Simulation summary

Compound, Symmetry, System, Functional, Remark, ρ(300 K) [μΩ·cm], experimental value
Zn3ScS4, Cmmm, on the lattice of Mg3ScS4, DFT (r2SCAN), -, 46.6, -
LuSi, Cmcm, on the lattice of ScSi, DFT (r2SCAN), -, 15.6, unstrained LuSi (Cmcm): resistivity = 77 μΩ cm (298 K)
PdGeTe, Pmn21, -, DFT (PBEsol), -, 31.8, -
Mo2Nb4W3, P-3m1, -, DFT (r2SCAN), -, 5.3, -
GaMgRh2, Fm-3m, -, DFT (PBEsol), -, 3.5, -
W2NbCN2, Imm2, on the lattice of Ta2NbCN2, DFT (PBEsol), -, 31.0, -
La2PdPt, Amm2, -, DFT (r2SCAN), -, 21.6, -
AlIrMgRu, F-43m, -, DFT (r2SCAN), -, 9.5, -
Nb2Si, I4/mcm, on the lattice of Mo2Si, DFT (PBEsol), -, 29.4, -
GaGe2MgY, P3m1, -, DFT (PBEsol), -, 42.1, -
Nb3Pd, Cmmm, -, DFT (PBEsol), -, 17.9, -
CoGeW, P6_3mc, -, DFT (r2SCAN), doubtful, 138.2, -
ordered Zr2CTe0.5Se0.5, P-6m2, -, DFT (PBEsol), -, 17.4, -
Al3Cu4W, P4/mmm, -, DFT (PBEsol), -, 17.0, -
Zr2V3Ir, R-3m, -, DFT (r2SCAN), -, 19.4, -
ordered Zr0.5Hf0.5Ru, P4/mmm, -, DFT (PBEsol), -, 6.5, -
AlTa, P2_1/m, -, DFT (r2SCAN), -, 25.1, AlTa (phase not stated): resistivity = 27 μΩ cm
Au2CuIn2Pd, C2, -, DFT (PBEsol), -, 17.1, -
Mg2SnY3, P-3m1, -, DFT (PBEsol), -, 52.9, -
CHf3N3Zr, P3m1, -, DFT (PBEsol), -, 19.4, -
Ag4Ga2ScZr, P-6m2, -, DFT (PBEsol), -, 31.2, -
CuMo, P2_1/m, on the lattice of MoAg, DFT (r2SCAN), -, 29.2, -
AgHfSn2, P4/mmm, -, DFT (PBEsol), -, 26.1, -
GeNiY, P4/nmm, -, DFT (r2SCAN), -, 99.1, -